Calculated properties

* complex formation in water (C₂H₂O₄ + [WO₂(C₂HO₄)(C₂O₄)(OH)]²⁻ → [WO(C₂O₄)₃]²⁻ + 2 H₂O), ligand, in any protonation state: oxalate: PBE0-D3(BJ)/SMD//B3LYP-D4 with 12 explicit outer waters (remark: not checked against measurements, and ωB97M-V/SMD's mean absolute error on binding constants is 2.5 log units) log K_eq at 25 °C -5.6
* [RuO(OH)₄](aq) + C₄H₆O₆ ⇌ [RuO₂(C₄H₄O₆)(H₂O)](aq) + 2 H₂O, ligand, in any protonation state: L-tartrate: r²SCAN-D4/SMD//B3LYP-D4 with 12 explicit outer waters (remark: not checked against measurements, and ωB97M-V/SMD's mean absolute error on binding constants is 2.5 log units; a structure keeps a stray imaginary mode) log K_eq at 25 °C 4.3
* aqueous ligand substitution [As(C₂H₄NO₂)(OH)₂] + C₂H₅NO₂ → [As(C₂H₄NO₂)₂(OH)] + H₂O, ligand, in any protonation state: glycinate: ωB97M-V/C-PCM//B3LYP-D4 with no outer waters (remark: not checked against measurements, and ωB97M-V/SMD's mean absolute error on binding constants is 9.3 log units) log K_eq at 25 °C -1.5
* aqueous ligand substitution [Mo(OH)₄(H₂O)₂] + C₂H₄O₂ → [Mo(C₂H₃O₂)(OH)₃(H₂O)₂] + H₂O, ligand, in any protonation state: acetate: r²SCAN-D4/SMD//B3LYP-D4 with 12 explicit outer waters (remark: not checked against measurements, and ωB97M-V/SMD's mean absolute error on binding constants is 2.5 log units) log K_eq at 25 °C 1.7
* reaction [Ru(OH)₄(H₂O)₂] + HSO₄⁻ + H⁺ ⇌ [RuO(SO₄)(H₂O)₄] + H₂O in aqueous solution, ligand, in any protonation state: sulfate: PBE0-D3(BJ)/SMD//B3LYP-D4 with 12 explicit outer waters (remark: not checked against measurements, and ωB97M-V/SMD's mean absolute error on binding constants is 2.5 log units) log K_eq at 25 °C 2.6
* formation of [Sb(C₆H₅O₇)(OH)₃]⁻ and 3 H₂O from [Sb(OH)₆]⁻ and C₆H₈O₇ in water, ligand, in any protonation state: citrate: ωB97M-V/SMD//B3LYP-D4 with 12 explicit outer waters (remark: not checked against measurements, and ωB97M-V/SMD's mean absolute error on binding constants is 2.5 log units) log K_eq at 25 °C 6.8, ΔG°_rxn(25 °C) -39.0 kJ/mol
* [WO₃(H₂SiO₄)(H₂O)]2- + H₄SiO₄ = [WO₂(H₂SiO₄)(H₃SiO₄)(OH)(H₂O)]2- (aqueous), ligand, in any protonation state: silicate: PBE0-D3(BJ)/SMD//B3LYP-D4 with 12 explicit outer waters (remark: not checked against measurements, and ωB97M-V/SMD's mean absolute error on binding constants is 2.5 log units) log K_eq at 25 °C 3.5
* conversion of [Hf(C₂H₄NO₂)(OH)₅]²⁻ and C₂H₅NO₂ to [Hf(C₂H₄NO₂)₂(OH)₄]²⁻ and H₂O in the aqueous phase, ligand, in any protonation state: glycinate: ωB97M-V/SMD//B3LYP-D4 with no outer waters (remark: not checked against measurements, and ωB97M-V/SMD's mean absolute error on binding constants is 9.3 log units) log K_eq at 25 °C 3.2, ΔG°_rxn(25 °C) -18.0 kJ/mol
* uptake of one C₃H₆O₃ by aqueous [WO₃(OH)]⁻ to form [WO₂(C₃H₄O₃)(OH)(H₂O)]⁻, ligand, in any protonation state: L-lactate: DLPNO-CCSD(T)/CBS//B3LYP-D4 plus ωB97M-V/SMD solvation with no outer waters (remark: not checked against measurements, and ωB97M-V/SMD's mean absolute error on binding constants is 9.3 log units) log K_eq at 25 °C 4.6
* [Zr(OH)₄(H₂O)₂](aq) + C₄H₄O₄ ⇌ [Zr(C₄H₂O₄)(OH)₂(H₂O)₂](aq) + 2 H₂O, ligand, in any protonation state: maleate: PBE0-D3(BJ)/SMD//B3LYP-D4 with 12 explicit outer waters (remark: not checked against measurements, and ωB97M-V/SMD's mean absolute error on binding constants is 2.5 log units) log K_eq at 25 °C 8.4
* conversion of [Sn(OH)₆]²⁻ and C₂H₅NO₂ to [Sn(C₂H₄NO₂)(OH)₅]²⁻ and H₂O in the aqueous phase, ligand, in any protonation state: glycinate: ωB97M-V/C-PCM//B3LYP-D4 with no outer waters (remark: not checked against measurements, and ωB97M-V/SMD's mean absolute error on binding constants is 9.3 log units) log K_eq at 25 °C 7.1
* aqueous ligand substitution [MoO(OH)₃(H₂O)] + C₄H₆O₆ → [MoO(C₄H₄O₆)(OH)(H₂O)₂] + H₂O, ligand, in any protonation state: L-tartrate: PBE0-D3(BJ)/SMD//B3LYP-D4 with 12 explicit outer waters (remark: not checked against measurements, and ωB97M-V/SMD's mean absolute error on binding constants is 2.5 log units) log K_eq at 25 °C 4.6